Simulation summary

DFT-PBEsol gives FeCo4Mn [P6/mmm] (-1.2% uniaxial strain along [0001]) (remark: doubtful) an average strain perpendicular to the loading direction of 0.131 %.